Simulation summary

| formula | space group | theory | remark | highest optical phonon frequency at Γ [cm^-1] | experimental value |
|---|---|---|---|---|---|
| white tin (elemental tin) | - | r²SCAN | without LO-TO splitting | 127 | highest zone-centre phonon 126.6 cm⁻¹ (β-Sn, Γ5 mode, zero-pressure value of fit to pressure data, Raman spectroscopy) |
| tetragonal TiCu2Al | P4mm, #99 | GGA-PBEsol | without LO-TO splitting | 312 | - |